Simulation summary

When Im-3m Ta(110) on Cmce LaOS(110) is calculated with r2SCAN+rVV10 (remark: this method failed a lab check: work of separation), the interfacial work of separation is 2.51 J m-2.

We ran r2SCAN+rVV10 on the TiAl(101) (P4/mmm)/InGaO₃(0001) (P6₃/mmc) interface and found that its shortest interfacial contact distance is 1.80 Å and its dipole-induced potential shift at the interface is -0.140 eV.

We ran r2SCAN+rVV10 with HSE06 band edges on a RbLuO₂(0001) (R-3m)/BaCu₂O₂(100) (I4₁/amd) stack and found that its valence band offset of RbLuO₂ with respect to BaCu₂O₂ is 1.54 eV and its conduction band offset of RbLuO₂ with respect to BaCu₂O₂ is 4.13 eV.

We ran r2SCAN+rVV10 on the Ta₂N(10-10) (P-31m)/FeNi₃(110) (Pm-3m) interface and found that its interfacial work of separation is 4.20 J m-2, its shortest interfacial contact distance is 1.90 Å and its contact potential is -0.163 eV.

When 1L-TiS₃/Cu(111) is calculated with r2SCAN+rVV10 (remark: the sheet didn't stay whole), the W_ad (unrelaxed) is 1.93 J m-2, the vertical separation d_z at the interface is 2.15 Å, the contact work function is 4.86 eV and the ΔE_vac on adding the sheet is 0.206 eV.

We ran r2SCAN+rVV10 on 1L-MoS₂/TiSe₂ and found that its W_ad (unrelaxed) is 0.280 J m-2, its vertical separation d_z at the interface is 3.38 Å, its contact work function is 5.52 eV and its ΔE_vac on adding the sheet is -0.0695 eV.

As measured, CdGa2O4 (spinel, Fd-3m) has a density of 6.62 g/cm³ (X-ray density). We ran r2SCAN on CdGa₂O₄ [Pnma] and found that its density is 7.33 g cm⁻³, its decomposition energy ΔE_d (compound minus competing phases) is 38 meV atom⁻¹ and its crystal binding energy relative to isolated atoms is 4.41 eV atom⁻¹.

We ran HSE06 with r2SCAN's spin-orbit shift on a vertical CdBr₂/In2Se3-tet heterostructure of monolayers and found that its calculated energy gap of In₂Se₃-tet is 1.50 eV and its calculated energy gap of CdBr₂ is 4.38 eV.

We ran r2SCAN with HSE06 band edges on a film of CoSi₂ on ZnS(001) (remark: this method failed a lab check: a barrier's change between two contacts on one III–V crystal; this method failed a lab check: a barrier's change between two nitrides or other such compounds on Si or Ge) and found that its electron barrier height is 1.76 eV and its hole barrier height is 1.60 eV.

We ran r2SCAN+rVV10 with HSE06 band edges on F-43m BeSe(100) on R-3c Al2O3(11-23), fit 2 and found that its valence band offset of BeSe with respect to Al₂O₃ is 3.47 eV and its conduction band offset of BeSe with respect to Al₂O₃ is -1.39 eV.

When double perovskite NaCa₂IO₆ is calculated with r2SCAN+rVV10, the bulk modulus B is 94 GPa.

We ran r2SCAN+rVV10 with HSE06 band edges on CdCl2 on CdI2 and found that its conduction band offset of CdCl₂ with respect to CdI₂ is -0.0149 eV.

When ReO3-type ScF₃ is calculated with DD-RSH-CAM, the calculated E_g is 14.10 eV.

We ran r2SCAN+rVV10 with HSE06 band edges on Cmcm TiSi2(021) on R-3c LaAlO3(11-20) (remark: this method failed a lab check: a barrier's change between two metals on one substrate) and found that its electron barrier height is 1.13 eV and its hole barrier height is 4.11 eV.

We ran r2SCAN+rVV10 on the WN(10-12) (P-6m2)/Ba₂ZrO₄(001) (I4/mmm) interface, fit 2 and found that its shortest interfacial contact distance is 1.91 Å and its dipole-induced potential shift at the interface is 3.46 eV.

When LiGeSe₂ [P-1] (partner: Ag(111), face: (1 0 0)) is calculated with a learned potential, on a structure that it relaxed and DFT didn't, the work of adhesion to Ag(111) from a machine-learning potential (structure relaxed with the potential, not with DFT) is 0.58 J m-2, the ratio of work of adhesion to work of cohesion for the interface with Ag(111) (relaxed and evaluated with a machine-learning interatomic potential, without DFT relaxation) is 0.24 and the γ_int with Ag(111) (MLIP energy and relaxation, not DFT-relaxed) is 0.91 J m-2.

We ran r2SCAN+rVV10 on the ZrCoBi(110) (F-43m)/Si(110) (Fd-3m) interface and found that its interfacial work of separation is 2.38 J m-2, its shortest interfacial contact distance is 2.26 Å and its dipole-induced potential shift at the interface is -1.33 eV.

We ran r2SCAN+rVV10 with HSE06 band edges on a ZrSe₃(101) (P2₁/m)/Si₃N₄(10-10) (P6₃/m) stack and found that its valence band offset of ZrSe₃ with respect to Si₃N₄ is 1.15 eV and its conduction band offset of ZrSe₃ with respect to Si₃N₄ is -3.69 eV.

We ran r2SCAN on AlOF [Pmmn] and found that its density is 3.39 g cm⁻³, its decomposition energy ΔE_d (compound minus competing phases) is 66 meV atom⁻¹ and its crystal binding energy relative to isolated atoms is 5.93 eV atom⁻¹.

We ran r2SCAN on HfSr on a-HfO₂ (remark: a learned potential made the glass) and found that its vacuum work function of the separated metal slab is 2.63 eV and its W_sep (unrelaxed) is 2.55 J m-2.

We ran r2SCAN+rVV10 on P6/mmm YB2(10-11) on P63/mmc Ti3AlC2(0001) and found that its interfacial work of separation is 3.57 J m-2, its shortest interfacial contact distance is 2.24 Å and its contact potential is -1.57 eV.

We ran r2SCAN on FeSi₃ on a-ZrO₂ (remark: a learned potential made the glass; this method failed a lab check: effective work function on HfO₂) and found that its EWF is 3.94 eV.

When the ZnS(0001)A (P6₃mc) [4H polytype]/GaSe(0001) (P-6m2) interface is calculated with r2SCAN+rVV10, the interfacial work of separation is 0.174 J m-2, the shortest interfacial contact distance is 3.40 Å and the dipole-induced potential shift at the interface is 0.0481 eV.

When the GaAs/In₀.₀₆₂₅Al₀.₃₁₂₅Ga₀.₆₂₅As interface grown on In₀.₁₂₅Al₀.₈₇₅As(001) is calculated with HSE06+SOC, the conduction band offset of In₀.₀₆₂₅Al₀.₃₁₂₅Ga₀.₆₂₅As with respect to GaAs is 0.197 eV, the valence band offset of GaAs with respect to In₀.₀₆₂₅Al₀.₃₁₂₅Ga₀.₆₂₅As is 0.206 eV, the calculated energy gap of GaAs is 1.14 eV and the calculated energy gap of In₀.₀₆₂₅Al₀.₃₁₂₅Ga₀.₆₂₅As is 1.54 eV.

We ran r2SCAN+rVV10 on the Nb(100) (Im-3m)/ZnSiN₂(010) (Pna2₁) interface and found that its shortest interfacial contact distance is 2.10 Å and its dipole-induced potential shift at the interface is -0.743 eV.

When P4/mbm Nb3Si2(100) on Pmn21 Te2SO7(010) is calculated with r2SCAN+rVV10 (remark: this method failed a lab check: work of separation), the interfacial work of separation is 1.72 J m-2.

When the Au(111)–Ga₂O₃(010) (β-gallia type) interface is calculated with r2SCAN+rVV10 (remark: this method failed a lab check: a work of adhesion's change between two substrates), the interfacial work of separation is 1.14 J m-2, the work of adhesion (capped at twice the metal surface energy) is 1.14 J m-2 and the equilibrium contact angle is 94.1 degrees.

When NbRu on a-ZrO₂ is calculated with r2SCAN with HSE06 band edges (remark: a learned potential made the glass; doubtful), the hole barrier height is 3.88 eV.

When the YGe₃(001) (Cmcm)/PtTe(0001) (R-3m) interface is calculated with r2SCAN+rVV10, the interfacial work of separation is 1.07 J m-2, the shortest interfacial contact distance is 2.69 Å and the contact potential is -0.769 eV.

When Ag₃AsS₃(11-20) (R3c) with a CoAl(110) (Pm-3m) overlayer is calculated with r2SCAN+rVV10 with HSE06 band edges (remark: this method failed a lab check: a barrier's change between two metals on one substrate), the electron barrier height is 0.942 eV and the hole barrier height is 0.835 eV.

When the Y₂BiO₂(103) (I4/mmm)/RbLaO₂(10-14) (R-3m) interface, fit 2 is calculated with r2SCAN+rVV10, the shortest interfacial contact distance is 2.17 Å and the dipole-induced potential shift at the interface is 2.25 eV.

When the DyNiSb(100) (F-43m)/BaTiO₃(100) (Amm2) interface is calculated with r2SCAN+rVV10, the interfacial work of separation is 1.65 J m-2, the shortest interfacial contact distance is 1.80 Å and the dipole-induced potential shift at the interface is -0.184 eV.